Formula & Symmetry & Method & r2SCAN resistivity of a square wire of width 8 nm at room temperature [uOhm cm] \\
\hline
Li₃Pt₃BeB & P6̄ & r2SCAN & 40.7 \\
NiSi2P3 & Imm2 & r2SCAN & 33.3 \\
SrOsPH & P4/nmm & r2SCAN & 35.2 \\
Ti5Sn3O & P63/mcm & r2SCAN & 44.9 \\
RaAl₆Ge₂ & I4/mmm & r2SCAN & 17.4 \\
V3BN & Cmcm & r2SCAN & 29.1 \\
LaAl₂Ge₂ & P3̄m1 & r2SCAN & 29.4 \\
NbAl₂B₆ & P6/mmm & r2SCAN & 25.8 \\
ordered Mg₀.₄Zn₀.₆Pt & Pmmm & r2SCAN & 11.4 \\
Nb₃BN & Cmcm & r2SCAN & 30.1 \\
BaPt3Be2 & P6/mmm & r2SCAN & 8.6 \\
RhCuBe₂ & Fm3̄m & r2SCAN & 19.8 \\